Computed values

- Sr4PtN (space group C2/c): r²SCAN Sr 4d partial density of states at the Fermi level per eV per Sr atom 0.43, Pt 5d partial density of states at the Fermi level per eV per Pt atom 0.081, N 2p partial density of states at the Fermi level per eV per N atom 0.25
- Co3O2F4 (space group #2): r2SCAN+U Co 3d partial density of states at the Fermi level per eV per Co atom 0.090, O 2p partial density of states at the Fermi level per eV per O atom 0.052, F 2p partial density of states at the Fermi level per eV per F atom 0.005
- YRhAg2 (space group #123): r²SCAN Y 4d partial density of states at the Fermi level per eV per Y atom 0.21, Rh 4d partial density of states at the Fermi level per eV per Rh atom 0.16, Ag 4d partial density of states at the Fermi level per eV per Ag atom 0.044
- Y2RuInC (space group P4/mmm): r²SCAN Y 4d partial density of states at the Fermi level per eV per Y atom 0.53, Ru 4d partial density of states at the Fermi level per eV per Ru atom 0.81, In 5s partial density of states at the Fermi level per eV per In atom 0.053, In 5p partial density of states at the Fermi level per eV per In atom 0.44, C 2p partial density of states at the Fermi level per eV per C atom 0.19
- V11Ru (space group Immm): r²SCAN V 3d partial density of states at the Fermi level per eV per V atom 1.18, Ru 4d partial density of states at the Fermi level per eV per Ru atom 0.33
- Ru4Al3Ge (space group Pmmm): r²SCAN Ru 4d partial density of states at the Fermi level per eV per Ru atom 1.16, Al 3p partial density of states at the Fermi level per eV per Al atom 0.13, Ge 4s partial density of states at the Fermi level per eV per Ge atom 0.008, Ge 4p partial density of states at the Fermi level per eV per Ge atom 0.12
- Ag7MnF12 (space group P-1): r2SCAN+U Ag 4d partial density of states at the Fermi level per eV per Ag atom 0.23, Mn 3d partial density of states at the Fermi level per eV per Mn atom 0.022, F 2p partial density of states at the Fermi level per eV per F atom 0.067
- La4Pd5Au2 (space group #10): r²SCAN La 5d partial density of states at the Fermi level per eV per La atom 0.56, La 4f partial density of states at the Fermi level per eV per La atom 0.053, Pd 4d partial density of states at the Fermi level per eV per Pd atom 0.10, Au 5d partial density of states at the Fermi level per eV per Au atom 0.048
- FePd2Te2 (space group Ibam): r²SCAN Fe 3d partial density of states at the Fermi level per eV per Fe atom 0.65, Pd 4d partial density of states at the Fermi level per eV per Pd atom 0.29, Te 5s partial density of states at the Fermi level per eV per Te atom 0.009, Te 5p partial density of states at the Fermi level per eV per Te atom 0.36
- Fe4Pt5 (space group #139): r²SCAN Fe 3d partial density of states at the Fermi level per eV per Fe atom 1.07, Pt 5d partial density of states at the Fermi level per eV per Pt atom 0.35
- YZn11Si (space group #12): r²SCAN Y 4d partial density of states at the Fermi level per eV per Y atom 0.57, Zn 3d partial density of states at the Fermi level per eV per Zn atom 0.007, Si 3p partial density of states at the Fermi level per eV per Si atom 0.21
- La2Rh2Sn (space group #71): r²SCAN La 5d partial density of states at the Fermi level per eV per La atom 0.63, La 4f partial density of states at the Fermi level per eV per La atom 0.10, Rh 4d partial density of states at the Fermi level per eV per Rh atom 0.65, Sn 5s partial density of states at the Fermi level per eV per Sn atom 0.050, Sn 5p partial density of states at the Fermi level per eV per Sn atom 0.91